Calculated properties

Compound; Symmetry; Case; Method; Remark; Result
bixbyite In₂O₃; -; indium vacancy, at the In site with 6 O neighbors (average distance 2.19 Å), spin moment 1 μB in the 0 charge state and 0 μB in the -1 charge state; r²SCAN; one charge is never the lowest (negative U); "offset ΔQ of the potential energy curve minima for charge states 0 and -1 3.36 amu^½ Å; maximum displacement of any atom between the q = 0 and q = -1 geometries 0.12 Å"
β-Ga₂O₃; -; gallium vacancy, Ga site with 4 O ligands, mean bond length 1.84 Å, net spin moment 1 μB when the charge is 0 and 2 μB when it is -1, metastable geometry at charge 0; HSE; "one charge is never the lowest (negative U); may be a broken-symmetry spin state"; "offset ΔQ of the potential energy curve minima for charge states 0 and -1 2.61 amu^½ Å; maximum displacement of any atom between the q = 0 and q = -1 geometries 0.23 Å"
ferroelectric orthorhombic HfO₂; -; oxygen vacancy, at the O site with 4 Hf neighbors (average distance 2.18 Å), spin moment 1 μB in the -1 charge state and 0 μB in the -2 charge state; HISS; -; "offset ΔQ of the potential energy curve minima for charge states -1 and -2 2.55 amu^½ Å; maximum displacement of any atom between the q = -1 and q = -2 geometries 0.12 Å"
monoclinic InGaZnO₄; P2/m, monoclinic; gallium vacancy, ordered-cation model, N↑ − N↓ equivalent to 0 μB at q = -1 and 1 μB at q = -2, q = -1 not in its lowest-energy configuration but a metastable one; DD-r²SCAN; "one charge is never the lowest (negative U); the same atoms are lower as another defect; a lower electronic state was found"; "offset ΔQ of the potential energy curve minima for charge states -1 and -2 3.37 amu^½ Å; maximum displacement of any atom between the q = -1 and q = -2 geometries 0.18 Å"
wurtzite GaN; P63mc; Re on Ga's site, net spin 1 μB at charge +1 and 0 μB at charge 0; HISS; -; "offset ΔQ of the potential energy curve minima for charge states +1 and 0 1.49 amu^½ Å; maximum displacement of any atom between the q = +1 and q = 0 geometries 0.09 Å"
diamond cubic Si; Fd-3m, cubic; vacancy paired with interstitial hydrogen, net magnetization 0 μB (q = +1), 1 μB (q = 0); r²SCAN; -; "offset ΔQ of the potential energy curve minima for charge states +1 and 0 3.41 amu^½ Å; maximum displacement of any atom between the q = +1 and q = 0 geometries 0.32 Å"
quartz (SiO₂); P3₂21, trigonal; selenium dopant on an oxygen site, net magnetization 1 μB (q = +1), 0 μB (q = 0); HSE; -; "offset ΔQ of the potential energy curve minima for charge states +1 and 0 1.76 amu^½ Å; maximum displacement of any atom between the q = +1 and q = 0 geometries 0.12 Å"
V_O near the a-HfO₂/a-In₂O₃ interface; -; a-In₂O₃ side, 0.5 Å from interface 2, local coordination 1 Hf + 2 In; HSE; "one site in one model; one charge is only metastable; the glass itself may hold the carrier; a nearby site is lower; a lower state of another sort isn't counted; not converged with the cell's size; a lower structure may be missing; this method missed its lab check; includes rebonding"; total mass-weighted displacement, +2/0 26.7 amu^½ Å
β-Si₃N₄; P6₃/m, hexagonal; interstitial gold, net magnetization 1 μB (q = -2), 0 μB (q = -3); HISS; one charge is never the lowest (negative U); "offset ΔQ of the potential energy curve minima for charge states -2 and -3 1.43 amu^½ Å; maximum displacement of any atom between the q = -2 and q = -3 geometries 0.13 Å"
zinc-blende SiGe; F-43m, cubic; boron dopant on a germanium site paired with a silicon vacancy, chemically ordered alloy, total spin moment of 1 μ_B in the 0 charge state and 2 μ_B in the -1 charge state; r²SCAN; the spin is unsure; "offset ΔQ of the potential energy curve minima for charge states 0 and -1 2.34 amu^½ Å; maximum displacement of any atom between the q = 0 and q = -1 geometries 0.15 Å"
an O vacancy near the interface of Si2N2O on Si(001); -; 2.8 Å into the amorphous Si2N2O from interface 2, at a site bonded to 2 Si; HSE; "one site in one model; a metastable level; this method missed its lab check"; total mass-weighted displacement, +2/+1 5.7 amu^½ Å
α-Al2O3; R-3c; vacancy of Al, net spin 2 μB at charge -1 and 1 μB at charge -2, in a metastable form at charge -1; DD-r²SCAN; -; "offset ΔQ of the potential energy curve minima for charge states -1 and -2 1.61 amu^½ Å; maximum displacement of any atom between the q = -1 and q = -2 geometries 0.19 Å"